Calculated properties

r2SCAN+rVV10 gives the reaction Hf(NMe2)4 → Hf(NMe2)3* + NMe2* (Hf(NMe2)4 = tetrakis(dimethylamido)hafnium) at a full inhibitor layer of (dimethylamino)dimethyl(octyl)silane (bound by SiMe2(nOct)(NMe2) → SiC12H28N* + ½ H2; 1.9 per nm²), less one molecule per cell, on bare Ru(0001) (1.57 nm² cell) (remark: the reference layer relaxed to a lower form) a length of the reacting Hf–N bond in the transition-state structure of 2.68 Å, a length of the reacting Hf–Ru bond in the transition-state structure of 3.13 Å and a length of the reacting N–Ru bond in the transition-state structure of 2.51 Å.

r2SCAN+rVV10 gives the reaction [C6H6N]* + HfCp2Cl2 → Cl* + [C6H6N]Hf(C5H5)2Cl* (HfCp2Cl2 = dichlorobis(cyclopentadienyl)hafnium) at a full inhibitor layer of aniline (bound by aniline → C6H6N* + ½ H2; 2.7 per nm²) on clean W(110) (1.48 nm² cell) (remark: an unconfirmed saddle) a length of the reacting Hf–N bond in the transition-state structure of 2.86 Å, a length of the reacting Hf–Cl bond in the transition-state structure of 2.55 Å, a length of the reacting Cl–W bond in the transition-state structure of 3.55 Å and a length of the reacting N–W bond in the transition-state structure of 3.58 Å.

r2SCAN+rVV10 predicts that the reaction [C6H6N]* + Hf(MeCp)2Me2 → Me* + [C6H6N]Hf(MeCp)2Me (Hf(MeCp)2Me2 = dimethylbis(methylcyclopentadienyl)hafnium) at a full inhibitor layer of aniline (bound by aniline → C6H6N* + ½ H2; 5.4 per nm²), less one molecule per cell, on clean Cu(111) (1.48 nm² cell) (remark: a surface atom is drawn up, over an unknown barrier; an inhibitor lifts off the surface, over an unknown barrier; an unconfirmed saddle) has a length of the reacting Hf–N bond in the transition-state structure of 3.26 Å, a length of the reacting Hf–C bond in the transition-state structure of 3.21 Å, a length of the reacting C–Cu bond in the transition-state structure of 1.89 Å and a length of the reacting N–Cu bond in the transition-state structure of 1.83 Å.